First-principles data

We ran MACE-MPA-0 (machine-learned potential) on Hf1 O5 Ti2 [No. 8] and found that its formation energy from the elements is -3.2 eV per atom.
When N8 Sn3 Zr3 [No. 44] is calculated with MACE-MPA-0 (machine-learned potential), the formation energy from the elements is -0.6 eV per atom.
We ran PET-OMat-S (machine-learned potential) on half-Heusler NiScSb and found that its formation energy from the elements is -0.9 eV per atom.
We ran PW91 on CoNi2AgAl4 [P4/mmm] (remark: doubtful: it includes the strain energy of another functional's geometry) and found that its formation energy from the elements is -0.4 eV per atom.